Simulation summary

Q: What does r²SCAN-D4//ωB97X-D3(BJ) give for dissociative electron attachment to gas-phase BH<sub>2</sub>I yielding I⁻ and BH<sub>2</sub> (remark: not checked against measurements)?
A: The minimum energy thermochemically required for the reaction at 0 K is 0.63 eV.

Q: What does r²SCAN on HSE06 geometries give for a Cr substitutional (CrSi) in diamond cubic elemental silicon (charge -1, spin 3/2, about C3v symmetry, nucleus: Cr with 4 Si at 2.43 Å, part of the defect and with the most spin)?
A: The net spin within the atom's Voronoi cell is 3.282 electrons.

Task: estimate the r²SCAN + spin-orbit coupling + Boltzmann transport with a constant mean free path result for Ta6Zn7 (R-3m) (r2SCAN structure) (remark: not checked against measurements).
Answer: orbital magnetoresistance with the field perpendicular to the current (three-axis average, field × mean free path = 100 T nm) 3.4 %, orbital magnetoresistance with the field perpendicular to the current (three-axis average, field × mean free path = 1000 T nm) 92 %, orbital contribution to the longitudinal magnetoresistance at Bλ = 100 T nm, averaged over x, y and z 1.4 % and orbital contribution to the longitudinal magnetoresistance at Bλ = 1000 T nm, averaged over x, y and z 25 %

Q: What does HISS give for an O-vacancy defect near the SiO<sub>2</sub>/Si(001) interface, structure 2 (3.9 Å into the amorphous SiO2 from interface 1, at a site bonded to 2 Si, Fermi level at the VBM of Si, against O2 molecules) (remark: one site in one model; not checked against measurements)?
A: The formation energy (q = 0) is 5.78 eV.

Q: What does DFT (r2SCAN) give for the C-H pair (C<sub>B</sub>–H<sub>i</sub>) in hexagonal boron nitride (at the measured lattice, charge 0, C3v symmetry, atom: the defect's C, with 1 H and 3 N as neighbours)?
A: The on-site force constant along the stiffest axis (all other atoms fixed) is 56.7 eV/Å², the on-site IFC (intermediate axis, other atoms fixed) is 42.8 eV/Å² and the on-site force constant along the softest direction (all other atoms fixed) is 42.8 eV/Å².

Task: estimate the hybrid DFT (HSE06) result for an O atom (bonded to 3 Al at 1.72 to 1.83 Å; 4.7 Å into the amorphous Al2O3 from the interface) in a stack of amorphous Al2O3 on amorphous SiO2 (remark: one small model of the interface).
Answer: ground-state IAO charge of O -0.91 e

Task: estimate the r²SCAN+rVV10 result for a free-standing (011) film of 8 cation layers cut from polar orthorhombic (Pca21) HfO2 (polar axis c, with 1 × (O²⁻ added on the positive face and O²⁻ taken off on the negative face) per 37 Å² cell) (remark: not checked against measurements; it may have no barrier to the lower form; only metastable; the k-mesh can miss a band edge).
Answer: electron affinity from the bulk CBM at the positive polar surface 2.35 eV and bulk-based EA of the negatively polarized surface 0.67 eV

Task: estimate the DFT (r2SCAN) result for gallium mononitride (GaN) (P6<sub>3</sub>mc, hexagonal) (wurtzite structure, in shear on (0001) along [2-1-10], other stresses relaxed) (remark: not checked against measurements).
Answer: engineering shear strain γ<sub>m</sub> corresponding to the stress maximum 31.5 %